First-principles data

At the r2SCAN+rVV10 level, LaSnOSe2 [P4/nmm] shows a layer strain upon isolation from the bulk of -1.0 %, a d_interlayer (bulk) of 14.62 angstrom and a distance of closest approach between atoms of different layers of 3.38 angstrom.
According to r2SCAN+rVV10, MgBaP [P4/nmm, no. 129] has a layer strain upon isolation from the bulk of -0.4 %, a d_interlayer (bulk) of 10.29 angstrom and a distance of closest approach between atoms of different layers of 4.99 angstrom.
According to r2SCAN+rVV10, Zr3Se2 [I4/mmm, no. 139] has a layer strain upon isolation from the bulk of -0.5 %, a d_interlayer (bulk) of 8.23 angstrom and a distance of closest approach between atoms of different layers of 3.54 angstrom.
According to r2SCAN+rVV10, Gd2CCl2 [P-3m1] has a layer strain upon isolation from the bulk of 0.0 %, a d_interlayer (bulk) of 9.21 angstrom and a distance of closest approach between atoms of different layers of 3.68 angstrom.
According to r2SCAN+rVV10, MgCd3Cl8 [R-3m] has a layer strain upon isolation from the bulk of -0.2 %, a d_interlayer (bulk) of 5.83 angstrom and a distance of closest approach between atoms of different layers of 3.64 angstrom.
According to r2SCAN+rVV10, TiNbSe [P4/nmm] has a layer strain upon isolation from the bulk of -0.2 %, a d_interlayer (bulk) of 9.87 angstrom and a distance of closest approach between atoms of different layers of 3.72 angstrom.
According to r2SCAN+rVV10, ZnRhBa2 [R3m, no. 160] has a layer strain upon isolation from the bulk of 0.7 %, a d_interlayer (bulk) of 8.35 angstrom and a distance of closest approach between atoms of different layers of 4.87 angstrom.
According to r2SCAN+rVV10, RhPd2Te6 [P-31m, no. 162] has a layer strain upon isolation from the bulk of -4.0 %, a d_interlayer (bulk) of 5.20 angstrom and a distance of closest approach between atoms of different layers of 3.38 angstrom.
At the r2SCAN+rVV10 level, ScPSe3 [R-3, no. 148] shows a layer strain upon isolation from the bulk of -0.2 %, a d_interlayer (bulk) of 6.49 angstrom and a distance of closest approach between atoms of different layers of 3.81 angstrom.
At the r2SCAN+rVV10 level, HfNbS4 [C2/m] shows a layer strain upon isolation from the bulk of 0.0 %, a d_interlayer (bulk) of 5.89 angstrom and a distance of closest approach between atoms of different layers of 3.52 angstrom.
According to r2SCAN+rVV10, Nb3TeBr4Cl3 [P3m1, no. 156] has a layer strain upon isolation from the bulk of 0.2 %, a d_interlayer (bulk) of 6.60 angstrom and a distance of closest approach between atoms of different layers of 3.57 angstrom.
At the r2SCAN+rVV10 level, In3Te4 [R-3m, no. 166] shows a layer strain upon isolation from the bulk of -0.3 %, a d_interlayer (bulk) of 13.67 angstrom and a distance of closest approach between atoms of different layers of 4.03 angstrom.
At the r2SCAN+rVV10 level, BaSrGa [I4mm] shows a layer strain upon isolation from the bulk of -1.0 %, a d_interlayer (bulk) of 7.35 angstrom and a distance of closest approach between atoms of different layers of 4.62 angstrom.
According to r2SCAN+rVV10, ScBiSe3 [R3m, no. 160] has a layer strain upon isolation from the bulk of 0.2 %, a d_interlayer (bulk) of 9.60 angstrom and a distance of closest approach between atoms of different layers of 3.73 angstrom.
According to r2SCAN+rVV10, CuTe [P4/nmm, no. 129] has a layer strain upon isolation from the bulk of -3.5 %, a d_interlayer (bulk) of 6.24 angstrom and a distance of closest approach between atoms of different layers of 3.85 angstrom.
According to r2SCAN+rVV10, Sr4S3 [R-3m] has a layer strain upon isolation from the bulk of -0.7 %, a d_interlayer (bulk) of 14.01 angstrom and a distance of closest approach between atoms of different layers of 4.32 angstrom.
At the r2SCAN+rVV10 level, GeS [P3m1, no. 156] shows a layer strain upon isolation from the bulk of -0.8 %, a d_interlayer (bulk) of 4.55 angstrom and a distance of closest approach between atoms of different layers of 3.78 angstrom.
According to r2SCAN+rVV10, Hf3Te2 [I4/mmm, no. 139] has a layer strain upon isolation from the bulk of 0.0 %, a d_interlayer (bulk) of 9.13 angstrom and a distance of closest approach between atoms of different layers of 4.03 angstrom.
According to r2SCAN+rVV10, Ni3RhSe8 [P-3m1] has a layer strain upon isolation from the bulk of -3.1 %, a d_interlayer (bulk) of 4.98 angstrom and a distance of closest approach between atoms of different layers of 3.27 angstrom.
At the r2SCAN+rVV10 level, Bi2Se [P-3m1, no. 164] shows a layer strain upon isolation from the bulk of -1.5 %, a d_interlayer (bulk) of 24.13 angstrom and a distance of closest approach between atoms of different layers of 3.57 angstrom.
At the r2SCAN+rVV10 level, AgSnTeSe [R-3m] shows a layer strain upon isolation from the bulk of -0.3 %, a d_interlayer (bulk) of 14.13 angstrom and a distance of closest approach between atoms of different layers of 3.95 angstrom.
At the r2SCAN+rVV10 level, PtPd3Ba8 [R-3m, no. 166] shows a layer strain upon isolation from the bulk of 0.3 %, a d_interlayer (bulk) of 7.37 angstrom and a distance of closest approach between atoms of different layers of 4.76 angstrom.
According to r2SCAN+rVV10, ordered Hf0.5Zr0.5NI [Pmm2, no. 25] has a layer strain upon isolation from the bulk of 0.0 %, a d_interlayer (bulk) of 9.44 angstrom and a distance of closest approach between atoms of different layers of 4.21 angstrom.
According to r2SCAN+rVV10, Ba2PdSn [R3m] has a layer strain upon isolation from the bulk of 1.5 %, a d_interlayer (bulk) of 8.75 angstrom and a distance of closest approach between atoms of different layers of 5.26 angstrom.
According to r2SCAN+rVV10, ZnCuCa2 [R3m, no. 160] has a layer strain upon isolation from the bulk of 0.6 %, a d_interlayer (bulk) of 7.12 angstrom and a distance of closest approach between atoms of different layers of 4.12 angstrom.
According to r2SCAN+rVV10, Pd2SbTe2 [P63/mmc] has a layer strain upon isolation from the bulk of -1.1 %, a d_interlayer (bulk) of 7.87 angstrom and a distance of closest approach between atoms of different layers of 3.41 angstrom.
According to r2SCAN+rVV10, Zr2PTe2 [R-3m, no. 166] has a layer strain upon isolation from the bulk of 0.0 %, a d_interlayer (bulk) of 9.88 angstrom and a distance of closest approach between atoms of different layers of 3.92 angstrom.
At the r2SCAN+rVV10 level, TaBSe [R-3m, no. 166] shows a layer strain upon isolation from the bulk of 0.0 %, a d_interlayer (bulk) of 9.88 angstrom and a distance of closest approach between atoms of different layers of 3.75 angstrom.
According to r2SCAN+rVV10, ordered Cd0.75Zn0.25Br2 [R-3m, no. 166] has a layer strain upon isolation from the bulk of 0.0 %, a d_interlayer (bulk) of 6.28 angstrom and a distance of closest approach between atoms of different layers of 3.84 angstrom.
According to r2SCAN+rVV10, Sm2Te5 [Cmcm, no. 63] has a layer strain upon isolation from the bulk of 0.0 %, a d_interlayer (bulk) of 22.06 angstrom and a distance of closest approach between atoms of different layers of 4.33 angstrom.
According to r2SCAN+U+rVV10, Ti3SeBr7 [P3, no. 143] has a layer strain upon isolation from the bulk of 0.0 %, a d_interlayer (bulk) of 6.20 angstrom and a distance of closest approach between atoms of different layers of 3.79 angstrom.
At the r2SCAN+rVV10 level, La2N [R-3m] shows a layer strain upon isolation from the bulk of -1.9 %, a d_interlayer (bulk) of 6.54 angstrom and a distance of closest approach between atoms of different layers of 4.29 angstrom.